La3AlVS7 (P63)
functional: DFT (r2SCAN)
MFA critical temperature T_c: 399 K
paramagnetic Curie temperature θ_p: -313 K
magnon bandwidth: 81 meV
spin-wave velocity v_sw (maximum): 38 km/s
minimum spin-wave velocity: 0.48 km/s

GdBiV2O8 (I-4m2)
functional: DFT (r2SCAN)
MFA critical temperature T_c: 0.42 K
paramagnetic Curie temperature θ_p: 0.42 K

Cs2PaO4 (I4/mmm)
functional: DFT (r2SCAN)
MFA critical temperature T_c: 287 K
paramagnetic Curie temperature θ_p: 269 K
magnon bandwidth: 863 meV

La3CrWO6S3 (P63/m)
functional: DFT (r2SCAN)
MFA critical temperature T_c: 552 K
paramagnetic Curie temperature θ_p: -640 K
magnon bandwidth: 87 meV
spin-wave velocity v_sw (maximum): 36 km/s

BaSrMnTe3 (Cmcm)
functional: DFT (r2SCAN)
MFA critical temperature T_c: 127 K
paramagnetic Curie temperature θ_p: -156 K
magnon bandwidth: 15 meV
spin-wave velocity v_sw (maximum): 10 km/s

NaFeZr2F11 (C2/m)
functional: r2SCAN+U
MFA critical temperature T_c: 1.3 K
paramagnetic Curie temperature θ_p: -1.6 K

Fe2VS3 (P21/m)
functional: DFT (r2SCAN)
MFA critical temperature T_c: 2090 K
paramagnetic Curie temperature θ_p: -526 K
magnon bandwidth: 699 meV
spin-wave velocity v_sw (maximum): 35 km/s

Cu3(SeO3)2Cl2 (C2/m)
functional: r2SCAN+U+rVV10
MFA critical temperature T_c: 205 K
paramagnetic Curie temperature θ_p: -273 K
magnon bandwidth: 156 meV

CsGd(NH2)4 (Cc)
functional: DFT (r2SCAN)
MFA critical temperature T_c: 5.7 K
paramagnetic Curie temperature θ_p: -5.6 K
magnon bandwidth: 0.43 meV
spin-wave velocity v_sw (maximum): 0.19 km/s

PdCr6S8 (R-3)
functional: DFT (r2SCAN)
MFA critical temperature T_c: 624 K
paramagnetic Curie temperature θ_p: -465 K

CaAg(SeO4)2 (C2/m)
functional: DFT (r2SCAN)
MFA critical temperature T_c: 21 K
paramagnetic Curie temperature θ_p: -18 K